Simulation summary

Q: What does PET-MAD-S 1.6 (machine-learned potential) give for As2Sb2TeSe2 [Pm, monoclinic] (remark: doubtful: it includes the strain energy of another functional's geometry)?
A: The E_mix (ref. As2Sb2Te3 and As2Sb2Se3, both R-3m) is 10.71 meV atom⁻¹.

Q: What does rVV10 give for As4Sb4TeSe5 [P2/m, monoclinic]?
A: The E_mix (ref. As2Sb2Te3 and As2Sb2Se3, both R-3m) is 14.60 meV atom⁻¹.